When thermal ALD of Ir on Ir(100) using CpIr(C2H4)2 and O<sub>2</sub> (doses: 10 Pa for 2 s then 100 Pa for 10 s, with 5 s purges) is calculated with a mean-field microkinetic model on optB88-vdW//rev-vdW-DF2 (worse than guessing on published processes) (remark: this model missed its lab check; the model has no sink for the precursor's carbon, so any that stays limits growth; etching; that may be false, as this functional puts deposition too far uphill; the outcome rests on a by-product's vapour pressure, which is very unsure; etching may be this functional's error), the net areal density of Ir atoms added per cycle at 400 °C is -0.15 atoms/nm².
When the etch step *AlBr + *O + HBr(g) → *AlBr-Br + *O-H (HBr splitting its H-Br bond; once the site has reacted with 1 HBr) on α-Al<sub>2</sub>O<sub>3</sub> (0001) surface without adsorbates (1.37 nm² cell) is calculated with HSE06-D3(BJ)//r2SCAN+rVV10 (remark: not checked against measurements), the binding energy of the reactant to the surface (negative if bound) is -1.03 eV.
We ran r2SCAN on r2SCAN+rVV10 geometries on a C atom (bonded to 3 F and C; one of 2 alike) of intact adsorbed hexafluoroacetylacetone (enol) on hydroxylated m-HfO<sub>2</sub>(-111) with 2.3 terminal OH, 2.3 bridging OH and 2.3 H<sub>2</sub>O per nm² (coverage 0.76 per nm²) (remark: at best metastable, as a reacted form is lower; a bond of the surface opens) and found that its ground-state Bader charge of C is 1.83 e, its q<sub>Bader</sub>(C) with the core hole (hole charge included) is 0.92 e, its number of electrons gained by the adsorbate on core-hole formation from Bader analysis, which overestimates the charge transfer is 0.19 and its range of initial-state C 1s core-level shifts among like atoms (max − min) is 0.05 eV.
When the band of the C-C stretch of CH3 bonded to C (mixed with the rock of CH3 bonded to C; skeletal bend at C bonded to three C and N; the highest in wavenumber of 4 such; 2 modes per cell) at the reacting site before the step O-SiH2(NHtBu)* + H2O → O-SiH2(OH)* + tBuNH2 (earlier: SiH2(NHtBu)2 binds at O-H and loses NHtBu as tBuNH2) on a-InGaZnO<sub>4</sub> with 6.9 surface OH sites per nm² (1.2 nm² cell) is calculated with r2SCAN+rVV10 (remark: such values missed their lab check in r2SCAN+rVV10; one small patch, and a learned potential made the glass), the lowest harmonic frequency in the band is 1237 1/cm and the maximum harmonic wavenumber among the band's modes is 1243 1/cm.